| Crystal | Space group | Method | Result |
|---|---|---|---|
| Sc6CoRh5 | Cmmm | r²SCAN | field gradient Vzz (Co) -0.61 ×10²¹ V/m²; field gradient's asymmetry (Co) 0.29; quadrupole coupling size (Co) 6.18 MHz; highest NQR line (Co) 1.31 MHz |
| C8H8Br2CoN4 | I4122 | r2SCAN+rVV10 | energy above hull 223 meV/atom; cohesive energy 4.77 eV/atom; density 2.30 g/cm³ |
| TlHg2InBr8 | P-1 | r2SCAN+rVV10 | electrons per atom (filled shells, Tl 6s) 2.0; band centre from the valence band top (filled shells, Tl 6s) -3.26 eV; electrons per atom (filled shells, Tl 6p) 0.8; electrons per atom (filled shells, Hg 5d) 10; band centre from the valence band top (filled shells, Hg 5d) -5.98 eV; electrons per atom (filled shells, In 5s) 0.9 |
| ErV6Sn6 | P6/mmm | r²SCAN | electrons per atom (filled shells, Er 5d) 2.5; band centre from the Fermi level (filled shells, Er 5d) -2.36 eV; electrons per atom (filled shells, V 3d) 4.0; band centre from the Fermi level (filled shells, V 3d) -1.42 eV; electrons per atom (filled shells, Sn 5s) 1.4; band centre from the Fermi level (filled shells, Sn 5s) -7.68 eV |
| La4Co3Cu | Pmm2 | r²SCAN | plasma frequency 2.27 eV; rms Fermi velocity 2.23 ×10⁵ m/s; resistivity times mean free path 23.9 ×10⁻¹⁶ Ω m²; lowest plasma frequency 1.55 eV; highest plasma frequency 3.25 eV; resistivity times mean free path along best axis 12.7 ×10⁻¹⁶ Ω m² |
| K4Y3ScS8 | R-3m | r2SCAN+rVV10 shifted to the HSE06 gap | onset of direct absorption at 1 per μm 3.69 eV; calculated onset above band gap 0.60 eV; onset of direct absorption at 10 per μm 3.91 eV; direct absorption at 589 nm 0.00 per μm; efficiency of an ideal solar cell 0.5 μm thick by direct absorption 0.9 % |
| magnesium boron nitride | P6_3/m | HSE06 | calculated band gap 3.20 eV |
| Sr3Pd4Ge2 | C2/m | r²SCAN | field gradient Vzz (Ge) 4.58 ×10²¹ V/m²; field gradient's asymmetry (Ge) 0.46; quadrupole coupling size (Ge) 21.7 MHz; highest NQR line (Ge) 3.56 MHz |